Simulation summary

| crystal | symmetry | case | theory | remark | result |
|---|---|---|---|---|---|
| monoclinic Sn4Cu3Ag7Pd2 | #6 | -3.6% uniaxial strain along [001], other dimensions held | GGA-PBEsol | - | avg. NN distance rNN 2.741 Å; distance from palladium to the closest atom in its first coordination shell 2.725 Å; longest Pd–X distance (X = first-shell neighbor) 2.983 Å |
| monoclinic Al2Ni | #11 | +3.38% shear strain between [100] and [010] | GGA-PBE | - | avg. NN distance rNN 2.491 Å; distance from nickel to the closest atom in its first coordination shell 2.488 Å; longest Ni–X distance (X = first-shell neighbor) 2.960 Å |
| monoclinic SnTi2Pb3O9 | #6 | +2.25% biaxial strain in the (001) plane, other dimensions held | r²SCAN | - | avg. NN distance rNN 2.036 Å; distance from titanium to the closest atom in its first coordination shell 1.773 Å; longest Ti–X distance (X = first-shell neighbor) 2.297 Å |
| tetragonal ZrGeO4 | #115 | on the lattice of ZrTiO4 | GGA-PBEsol | - | avg. NN distance rNN 1.968 Å; mean bond length between the Ge site and its 4 nearest neighbours 1.942 Å |
| monoclinic MoW2S3Se3 | #8 | +1.6% biaxial strain in the (001) plane, other dimensions held | PBE+D3(BJ) | - | avg. NN distance rNN 2.447 Å; distance from selenium to the closest atom in its first coordination shell 2.534 Å; longest Se–X distance (X = first-shell neighbor) 2.538 Å |
| orthorhombic TiVO4 | #65 | on the lattice of GeTiO4 | GGA-PBE | - | avg. NN distance rNN 1.935 Å; mean bond length between the V site and its 6 nearest neighbours 1.933 Å |
| monoclinic Ga4PAsSb2 | #8 | -3% biaxial strain in the (001) plane, other dimensions held | GGA-PBE | - | avg. NN distance rNN 2.444 Å; distance from phosphorus to the closest atom in its first coordination shell 2.349 Å; longest P–X distance (X = first-shell neighbor) 2.413 Å |
| Cd3Hg2S2Te3 | Cm | +3% biaxial strain in the (001) plane, other dimensions held | LDA | - | avg. NN distance rNN 2.656 Å; distance from mercury to the closest atom in its first coordination shell 2.579 Å; longest Hg–X distance (X = first-shell neighbor) 2.836 Å |
| tetragonal Ni8CO | #123 | +3% uniaxial strain along [001], other dimensions held | GGA-PBEsol | - | avg. NN distance rNN 1.995 Å; distance from carbon to the closest atom in its first coordination shell 1.820 Å; longest C–X distance (X = first-shell neighbor) 1.850 Å |
| monoclinic Pb4SSe2Te | #8 | +1.5% biaxial strain in the (100) plane, other dimensions held | GGA-PBEsol | - | avg. NN distance rNN 3.049 Å; distance from selenium to the closest atom in its first coordination shell 3.067 Å; longest Se–X distance (X = first-shell neighbor) 3.146 Å |
| orthorhombic WTiO5 | #31 | +1.2% shear strain between [100] and [001] | GGA-PBEsol | - | avg. NN distance rNN 1.809 Å; distance from titanium to the closest atom in its first coordination shell 1.697 Å; longest Ti–X distance (X = first-shell neighbor) 1.697 Å |
| hexagonal Mo3TaSe8 | #187 | +1.6% biaxial strain in the (0001) plane, other dimensions held | PBE+D3(BJ) | - | avg. NN distance rNN 2.557 Å; distance from selenium to the closest atom in its first coordination shell 2.547 Å; longest Se–X distance (X = first-shell neighbor) 2.585 Å |
| trigonal Pt2Ge3 | #164 | on the lattice of Ni2Ge3 | GGA-PBE | - | avg. NN distance rNN 2.472 Å; mean bond length between the Pt site and its 11 nearest neighbours 2.724 Å |
| FeB-type NiY | - | +2.25% shear strain between [010] and [001] | GGA-PBE | - | avg. NN distance rNN 2.690 Å; distance from yttrium to the closest atom in its first coordination shell 2.878 Å; longest Y–X distance (X = first-shell neighbor) 2.983 Å |
| SnSi4Ge5 | Imm2 | +1.5% shear strain between [001] and [100] | GGA-PBE | - | avg. NN distance rNN 2.441 Å; distance from silicon to the closest atom in its first coordination shell 2.419 Å; longest Si–X distance (X = first-shell neighbor) 2.462 Å |
| Cs2HgS2 | Pbam | +2.4% biaxial strain in the (010) plane, other dimensions held | GGA-PBEsol | - | avg. NN distance rNN 2.830 Å; distance from cesium to the closest atom in its first coordination shell 3.600 Å; longest Cs–X distance (X = first-shell neighbor) 4.632 Å |
| NbGaO2Se2 | - | isolated sheet | GGA-PBE | - | avg. NN distance rNN 2.092 Å; thickness between the outermost atoms 2.783 Å; a-axis lattice constant 3.479 Å; lattice parameter b 6.825 Å; mean first-shell distance at the O site 2.212 Å |
| rhombohedral NbNaO3 | #160 | -0.75% biaxial strain in the (0001) plane | GGA-PBE | doubtful | avg. NN distance rNN 2.022 Å; distance from oxygen to the closest atom in its first coordination shell 1.890 Å |
| HfPtPd2Ge2 | P2/m | +2.4% shear strain between [100] and [010] | GGA-PBE | - | avg. NN distance rNN 2.647 Å; distance from palladium to the closest atom in its first coordination shell 2.528 Å; longest Pd–X distance (X = first-shell neighbor) 3.229 Å |
| GeSe | - | isolated sheet, +2% biaxial strain in its plane | GGA-PBEsol | - | avg. NN distance rNN 2.499 Å; thickness between the outermost atoms 2.608 Å; distance from selenium to the closest atom in its first coordination shell 2.499 Å; longest Se–X distance (X = first-shell neighbor) 3.100 Å |
| hexagonal Hf5Si3 | #193 | on the lattice of Ti5Si3 | LDA | - | avg. NN distance rNN 2.534 Å; mean first-shell distance at the Hf site 2.604 Å |
| tetragonal Ag3Pd | #139 | +3% uniaxial strain along [001], other dimensions held | GGA-PBE | - | avg. NN distance rNN 2.914 Å; distance from silver to the closest atom in its first coordination shell 2.914 Å; longest Ag–X distance (X = first-shell neighbor) 2.924 Å |
| orthorhombic ReHfS2Te2 | #44 | +2% biaxial strain in the (001) plane, other dimensions held | GGA-PBE | - | avg. NN distance rNN 2.554 Å; distance from hafnium to the closest atom in its first coordination shell 2.441 Å; longest Hf–X distance (X = first-shell neighbor) 2.481 Å |
| tetragonal Co3Ir3MoTi | #115 | +2% biaxial strain in the (001) plane, other dimensions held | GGA-PBEsol | - | avg. NN distance rNN 2.621 Å; distance from iridium to the closest atom in its first coordination shell 2.612 Å; longest Ir–X distance (X = first-shell neighbor) 2.684 Å |
| WMoN2 | P-6m2 | +2% biaxial strain in the (0001) plane, other dimensions held | GGA-PBE | - | avg. NN distance rNN 2.206 Å; distance from tungsten to the closest atom in its first coordination shell 2.187 Å; longest W–X distance (X = first-shell neighbor) 2.187 Å |
| rhombohedral In4AuCo | #166 | +2.4% biaxial strain in the (10-10) plane, other dimensions held | GGA-PBE | - | avg. NN distance rNN 2.720 Å; distance from indium to the closest atom in its first coordination shell 2.657 Å; longest In–X distance (X = first-shell neighbor) 3.264 Å |
| RuPtPdNi | Pmmm | +3% shear strain between [001] and [010] | GGA-PBEsol | - | avg. NN distance rNN 2.627 Å; distance from platinum to the closest atom in its first coordination shell 2.627 Å; longest Pt–X distance (X = first-shell neighbor) 2.707 Å |
| Zr3Mo2Si3 | P63/mcm | on the lattice of Zr3Ti2Si3 | r²SCAN | - | avg. NN distance rNN 2.702 Å; mean bond length between the Mo site and its 8 nearest neighbours 2.717 Å |
| WTe2 | - | isolated sheet, -0.8% uniaxial strain in its plane, at right angles to a shortest lattice vector | GGA-PBEsol | - | avg. NN distance rNN 2.703 Å; thickness between the outermost atoms 3.632 Å; distance from tungsten to the closest atom in its first coordination shell 2.703 Å; longest W–X distance (X = first-shell neighbor) 2.708 Å; transverse in-plane strain ε_trans 0.126 % |
| MnCoS2 | R-3m | +2% uniaxial strain along [0001], other dimensions held | GGA-PBEsol | - | avg. NN distance rNN 2.359 Å; distance from sulfur to the closest atom in its first coordination shell 2.318 Å; longest S–X distance (X = first-shell neighbor) 2.481 Å |
| monoclinic PtTiSe4 | #10 | on the lattice of ZrPtSe4 | PBE+D3(BJ) | - | avg. NN distance rNN 2.550 Å; mean bond length between the Ti site and its 6 nearest neighbours 2.582 Å |
| SrLaCuO4 | I4mm | +3% biaxial strain in the (001) plane, other dimensions held | r²SCAN | - | avg. NN distance rNN 2.135 Å; distance from lanthanum to the closest atom in its first coordination shell 2.374 Å; longest La–X distance (X = first-shell neighbor) 2.815 Å |